Calculations on hexagonal Lu3O (P6_322) with SevenNet-l3i5 (machine-learned potential) (remark: without LO-TO splitting) yield a top optical phonon of 192 cm-1. Calculations on monoclinic MnFe3 (P2/m) with rev-vdW-DF2 yield a net moment of 1.8 μB/atom. With MACE-MPA-0 (machine-learned potential), we obtain for rhombohedral GaRhRuMn (R3m) (under 3 GPa pressure) a volume of 14 Å³/atom. With PBEsol, we obtain for tetragonal ZnCdGe2As4 (I-4) (+1.6% strain along the [001] axis, no transverse cell relaxation) an energy relative to the unstrained cell of 1.625 meV/atom and a uniaxial stress, positive in tension of 1.406 GPa. Calculations on tetragonal PbAlZn4Y4 (P4/m) (biaxially strained by -0.8% in the (100) plane) with r²SCAN yield a calculated band gap of 0.0 eV. With AM05, we obtain for trigonal Al3CuNi2 (P3m1) (fixed Ni2AgAl3 cell) a density of states within about 0.2 eV of the Fermi level of 0.481 states/eV per atom. With PET-OMat-S (machine-learned potential), we obtain for tetragonal Mn4TiSc (P4/mmm) (remark: without LO-TO splitting) a top optical phonon of 295 cm-1. Calculations on trigonal Zn5MgSe2Te4 (P3m1) with BLYP (remark: doubtful: it includes the strain energy of another functional's geometry) yield an energy of formation of -0.7 eV/atom.